## K2NpBr4Cl2 (C2/m)
r2SCAN+U results
energy of formation: -1.95 eV/atom

## monoclinic FrTl₂In (P2₁/m)
r²SCAN results
colour CIELAB (L*): 82
colour CIELAB (a*): -1
colour CIELAB (b*): 0.00
colour CIELAB (C*): 1

## orthorhombic NaLiMgF₄ (Imma)
r²SCAN results
hole mass (along b): 2.8 m_e
hole mass (along a): 34 m_e
hole mass (along c): 35 m_e

## Pt11Al5 (P2/m)
r²SCAN results
states at Fermi level with spin-orbit coupling: 0.31 per eV per atom
cohesive energy with spin-orbit coupling: 5.49 eV/atom